r2SCAN run on Li6Nd(BO3)3 (space group #14) finished: mean atomic volume = 10.3 Å³/atom
linear response in PBEsol run on YRuAsO (space group P4/nmm) finished: dimensionless e-ph coupling constant = 0.20
PBEsol run on YCuSi (space group #194) finished: resistivity ρ at 300 K = 38.3 micro-ohm cm
HSE06 with spin-orbit coupling run on SrAg4Bi2 (space group #166) finished: energy gap Eg from HSE06 with spin-orbit interaction = 0.00 eV
anisotropic Eliashberg theory in PBEsol run on WC-type RuB finished: superconducting transition temperature from anisotropic Eliashberg theory = 0.0 K
r2SCAN run on Ca4Rh3H12 (space group #229) finished: electrical resistivity due to phonon scattering at 300 K in the direction of highest conductivity, calculated with r²SCAN = 3.77 micro-ohm cm
r2SCAN run on ScRuP (space group #62) finished: r.m.s. velocity on the Fermi surface = 3.00 10⁵ m/s
r2SCAN+rVV10 with independent particles and r2SCAN+rVV10's gap, where absorption reaches 1 per μm run on TlPb2S2Br (space group #12), gap: own, wavelength: 589, thickness: 500 finished: absorption onset (α = 1 μm⁻¹) = 1.83 eV